r²SCAN gives Cs2ThH2S4 (P-1) an atomic volume of 29.0 Å3/atom.
PBEsol gives a neutral v$_\text{Ti}$ center (site 1 of 2) in AlTi$_{2}$N (R3m) (simulation box of 28 atoms) an average DOS within approximately ±0.4 eV of the Fermi level of 0.466 states/eV per atom.
r²SCAN gives Cd$_{2}$Zn$_{2}$RhY (Imm2) a calculated bandgap of 0.16 eV.
PBEsol gives a neutral Mg vacancy (next to 8 Mg, 2 Sr and 2 Zn) in SrMg4Zn (Pmma) (24-atom cell, from the pure elements) a formation energy E$_{f}$ of 0.91 eV.
PBEsol gives a neutral P$_\text{Ga}$ center (site 1 of 4) in Ga$_{4}$In$_{3}$P$_{7}$ (R3m) (pure-element reservoirs, 42-atom supercell) a formation energy E$_{f}$ of 2.52 eV.
rVV10 predicts that a free-standing 2D crystal of SnGeTe$_{3}$ (P-31m) (2L) has an average DOS within approximately ±0.2 eV of the Fermi level of 0.431 states/eV per atom.
r²SCAN predicts that a Te$_\text{P}$ center in AlCu$_{5}$P (P4/mmm) (1-in-4 replacement) has a length of lattice vector a of 3.806 angstrom, a c lattice constant of 6.425 angstrom, a doped-site bond distance d$_{avg}$, averaged over the 8 nearest neighbours of 2.544 angstrom and a relative change in volume per atom of 4.682 %.
HSE06 gives the (110) surface of CoPtNi2Al2 (P4mm) (4.0 Å film) (remark: doubtful) a work function φ of 4.71 eV.
HSE06 predicts that CoCsF$_{3}$ (P6$_{3}$/mmc) has a net magnetization of 0.60 μ_B/atom.
r²SCAN gives a neutral v$_\text{Pt}$ center (next to 3 Mo and 9 Pt) in Pt$_{5}$Mo (P-62m) (simulation box of 36 atoms) a mean radial shift ⟨Δr⟩ of the defect's first neighbours (negative if inward) of -0.052 angstrom and a largest displacement magnitude among host-lattice atoms of 0.107 angstrom.
HISS predicts that the (010) face of Bi$_{3}$AsS$_{3}$ (P2$_{1}$/m) (film 10.3 angstroms in thickness) has a VBM depth below vacuum of 5.05 eV.
optB88-vdW gives Pd3Ni4 (R3m) an average DOS within approximately ±0.4 eV of the Fermi level of 1.517 states/eV per atom, an electron spin polarization in an energy window around E$_{F}$ of -55.72 % and a largest local magnetic moment (spin contribution) of 0.787 μB.